r2SCAN gives a Ga atom (bonded to 4 O at 1.81 to 1.92 Å) in a-In-Ga-O (cation ratio In:Ga = 1:5) (pristine structure from quench run 7) (remark: such values missed their lab check; a learned potential made the glass) a ⁷¹Ga C_Q of 17.5 MHz and an asymmetry η_Q of the quadrupole coupling tensor of 0.83. r2SCAN gives a Ga atom (bonded to 4 O at 1.82 to 1.86 Å) (the 3rd highest in coupling of 3 such) in amorphous Ga-Zn oxide (Ga:Zn = 5:1) (defect-free, quenched sample 3) (remark: such values missed their lab check; a learned potential made the glass) a ⁷¹Ga C_Q of -10.7 MHz and an asymmetry η_Q of the quadrupole coupling tensor of 0.30. r2SCAN predicts that a Ga atom (bonded to 4 O; 3.36 Å from the defect) at an O vacancy (charge +2; the missing O was bonded to 4 Ga; nearest metals Ga at 2.1 Å, Ga at 2.2 Å, Ga at 2.3 Å, Ga at 2.5 Å and Ga at 3.4 Å) in amorphous Ga2O3 (remark: such values missed their lab check; a learned potential made the glass) has a ⁷¹Ga C_Q of 12.8 MHz and an asymmetry η_Q of the quadrupole coupling tensor of 0.65. r2SCAN predicts that a Ga atom (bonded to 5 O at 1.84 to 2.04 Å) in a-Ga-Zn-O (cation ratio Ga:Zn = 2:1) (pristine structure from quench run 8) (remark: such values missed their lab check; a learned potential made the glass; the sign means little, as η is near 1) has a ⁷¹Ga C_Q of 11.3 MHz and an asymmetry η_Q of the quadrupole coupling tensor of 0.99.